{"formula": "α-aluminium trifluoride", "sg": "R-3c, #167", "case": "H atom occupying a F lattice site (HF)", "xc": "DD-RSH-CAM", "nearest-neighbour H–F distance, charge state +2 [Å]": 1.00, "magnitude of the H displacement from its lattice site for defect charge +2 [Å]": 3.98, "nearest-neighbour H–Al distance, charge state 0 [Å]": 1.74, "magnitude of the H displacement from its lattice site for defect charge 0 [Å]": 0.03}